Simulation summary

Compound; Space group; Case; Theory; Remark; Result
V2Pd3; I4/mmm; Pt substituting for Pd (next to 4 Pd and 8 V), 1 in 15; r²SCAN; -; ΔE_sub -0.91 eV
CuAlSSe; I212121; Ge substituting for Al, 1 in 8; HSE; doubtful: it includes the strain energy of another functional's geometry; ΔE_sub 3.10 eV
barium scandium tungsten oxide (Ba3Sc2WO9); P-3m1; Va_{O}^0 center (next to 2 Sc), 30-atom host supercell, chemical potentials taken from the elemental phases; HSE; doubtful: it includes the strain energy of another functional's geometry; formation enthalpy 6.27 eV
VCu5 intermetallic; P2/m; -; LDA; -; net spin moment 0.34 μ_B/atom